Within harmonic transition-state theory on optB88-vdW//rev-vdW-DF2, the elementary step acac* + HCOOH* -> Hacac* + HCOO* on the Ru(10$\bar{1}$5) surface (Hacac: acetylacetone (enol), acac: acetylacetonate) (remark: the same calculation in rev-vdW-DF2 missed its lab check on barriers; the barrier may be too low, as DFT didn't follow the whole path) is found to have a log10 of the forward rate constant in s⁻¹ (200 °C, per site at unit coverages) of 10.1, a log10 of the forward rate constant in s⁻¹ (300 °C, per site at unit coverages) of 10.5, a log10 of the forward rate constant in s⁻¹ (400 °C, per site at unit coverages) of 10.8 and a log10 of the backward rate constant in s⁻¹ (300 °C, per site at unit coverages) of 4.7. B–F bond cleavage in adsorbed BF on Mo(321), leaving B* and F* was studied in harmonic transition-state theory on optB88-vdW//rev-vdW-DF2 (remark: the same calculation in rev-vdW-DF2 missed its lab check on barriers), where its log10 of the forward rate constant in s⁻¹ (200 °C) equals 5.9, its log10 of the forward rate constant in s⁻¹ (300 °C) equals 7.0, its log10 of the forward rate constant in s⁻¹ (400 °C) equals 7.8 and its log10 of the backward rate constant in s⁻¹ (300 °C, per site at unit coverages) equals 3.3. Within harmonic transition-state theory on RPBE//rev-vdW-DF2, the elementary step SiH$_{2}$I$_{2}$* → SiH$_{2}$I* + I* on the Si termination of tetragonal MoSi$_{2}$(112) at 12.1 nm⁻² O precoverage (lateral cell area: 1.24 nm²) (remark: the surface itself rearranges; the layer has a lower arrangement that the search missed; the barrier may be too high, as the path starts above the reactants' lowest state; the layer rearranges into a higher form than its reference, and a lower one may exist; may include a further rebuilding of the surface; the reactant is unbound in this method, so this means little) is found to have a log10 of the forward rate constant in s⁻¹ (200 °C) of -25.7, a log10 of the forward rate constant in s⁻¹ (300 °C) of -19.0 and a log10 of the forward rate constant in s⁻¹ (400 °C) of -14.3. Within harmonic transition-state theory on r2SCAN+rVV10//rev-vdW-DF2, the reaction MoONCl3* → MoONCl2* + Cl* on Mo/N-terminated β-Mo2N(001) (remark: the same calculation in rev-vdW-DF2 missed its lab check on barriers) is found to have a log10 of the forward rate constant in s⁻¹ (200 °C) of 10.2, a log10 of the forward rate constant in s⁻¹ (300 °C) of 10.7, a log10 of the forward rate constant in s⁻¹ (400 °C) of 11.0 and a log10 of the backward rate constant in s⁻¹ (300 °C, per site at unit coverages) of -3.7. BHCl* dissociation to BH* + Cl* at the (111) surface of rhodium was studied in harmonic transition-state theory on r2SCAN+rVV10//rev-vdW-DF2 (remark: the same calculation in rev-vdW-DF2 missed its lab check on barriers; the slab's lower magnetic state isn't used), where its log10 of the forward rate constant in s⁻¹ (200 °C) equals 11.9, its log10 of the forward rate constant in s⁻¹ (300 °C) equals 12.0, its log10 of the forward rate constant in s⁻¹ (400 °C) equals 12.1 and its log10 of the backward rate constant in s⁻¹ (300 °C, per site at unit coverages) equals 3.7. Within harmonic transition-state theory on rev-vdW-DF2, the reaction CH2C* → CHC* + H* on Ir(111) precovered with 7.8 O per nm² (1.03 nm² cell) (remark: this method missed its lab check on clean surfaces' barriers) is found to have a log10 of the forward rate constant in s⁻¹ (200 °C) of -5.0, a log10 of the forward rate constant in s⁻¹ (300 °C) of -1.7, a log10 of the forward rate constant in s⁻¹ (400 °C) of 0.6 and a log10 of the backward rate constant in s⁻¹ (300 °C, per site at unit coverages) of 7.7. the reaction Ta(NH2)F* → Ta(NH2)* + F* on N-terminated ε-TaN(10-11) was studied in harmonic transition-state theory on rev-vdW-DF2 (remark: this method missed its lab check on barriers), where its log10 of the forward rate constant in s⁻¹ (200 °C) equals 1.2, its log10 of the forward rate constant in s⁻¹ (300 °C) equals 3.2, its log10 of the forward rate constant in s⁻¹ (400 °C) equals 4.5 and its log10 of the backward rate constant in s⁻¹ (300 °C, per site at unit coverages) equals 6.7.